First-principles data

corundum (alumina), Si–N defect pair (Si_Al–N_O), charge -1, spin 1/2, about C1 symmetry, nucleus: O with 3 Al at 1.79 to 1.91 Å, 2.37 Å from the atom with the most spin
functional: r2SCAN on HSE06 geometries
remark: this charge is never the stable one
¹⁷O CQ: 2.57 MHz
integrated spin magnetization in the atom's Voronoi volume: 0.072 electrons

monoclinic hafnium oxide [P2₁/c, No. 14], Sc–N defect pair (Sc_Hf–N_O), charge -1, spin 1/2, on the O site with 4 Hf at a mean 2.20 Å, about C1 symmetry, nucleus: O with 2 Hf at 2.04 to 2.10 Å and 1 Sc at 2.07 Å, 2.63 Å from the atom with the most spin, mean of 2 alike
functional: r2SCAN on HSE06 geometries
remark: this charge is never the stable one; the sign means little, as η is near 1
¹⁷O CQ: -0.90 MHz

HfZrO4 [Pc], Ga on Hf's site next to La on Zr's site, polar orthorhombic phase, Hf and Zr in alternate (001) planes, charge -1, spin 1/2, about C1 symmetry, nucleus: O with 1 Ga at 1.93 Å, 1 Zr at 2.10 Å, 1 O at 2.13 Å and 1 La at 2.43 Å, 2.13 Å from the atom with the most spin
functional: HSE06 hybrid DFT
remark: this charge is never the stable one; the sign means little, as η is near 1
¹⁷O CQ: -6.40 MHz
asymmetry parameter of the electric-field-gradient (EFG) tensor: 0.96

HfSiO4 [I41/amd], F on O's site next to interstitial H, charge -1, spin 1/2, about C1 symmetry, nucleus: O with 1 Si at 1.61 Å and 2 Hf at 2.20 Å, 2.2 Å from the atom with the most spin
functional: r2SCAN on HSE06 geometries
remark: this charge is never the stable one; the sign means little, as η is near 1
¹⁷O CQ: 2.53 MHz

wurtzite zinc oxide, Si–Cu defect pair (Si_Zn–Cu_Zn), charge +2, spin 1/2, about C1 symmetry, nucleus: O with 1 Cu at 1.89 Å and 3 Zn at 1.95 to 2.03 Å, 1.89 Å from the atom with the most spin
functional: r2SCAN on HSE06 geometries
¹⁷O CQ: -1.25 MHz
integrated spin magnetization in the atom's Voronoi volume: 0.080 electrons

beta-gallium oxide [C2/m, No. 12], O–Ge defect pair (Oᵢ–Ge_Ga), charge 0, spin 1/2, on the Ga site with 4 O at a mean 1.84 Å, about C1 symmetry, nucleus: O with 1 Ge at 1.80 Å and 2 Ga at 1.92 to 1.94 Å, 2.47 Å from the atom with the most spin
functional: r2SCAN on HSE06 geometries
remark: this charge is never the stable one
¹⁷O CQ: 6.28 MHz
integrated spin magnetization in the atom's Voronoi volume: 0.028 electrons

rutile titanium dioxide, F–F defect pair (F_O–F_O), charge +1, spin 1/2, about C1 symmetry, nucleus: O with 3 Ti at 1.86 to 2.04 Å, 2.04 Å from the atom with the most spin
functional: HSE06 hybrid DFT
remark: this charge is never the stable one; the sign means little, as η is near 1
¹⁷O CQ: -1.26 MHz
asymmetry parameter of the electric-field-gradient (EFG) tensor: 0.92

monoclinic zirconia [P2₁/c, No. 14], Si–Al defect pair (Si_Zr–Al_Zr), charge 0, spin 1/2, about C1 symmetry, nucleus: O with 1 Si at 1.64 Å, 1 Al at 2.00 Å and 1 Zr at 2.23 Å, 4.25 Å from the atom with the most spin
functional: r2SCAN on HSE06 geometries
remark: a lower, rearranged state exists
¹⁷O CQ: 2.69 MHz
integrated spin magnetization in the atom's Voronoi volume: 0.028 electrons

zirconium silicate [I4₁/amd, No. 141], H–Y defect pair (Hᵢ–Y_Zr), charge -1, spin 1/2, about C1 symmetry, nucleus: O with 1 Si at 1.61 Å and 2 Zr at 2.18 to 2.20 Å, 2.2 Å from the atom with the most spin
functional: r2SCAN on HSE06 geometries
remark: this charge is never the stable one; the sign means little, as η is near 1
¹⁷O CQ: -2.51 MHz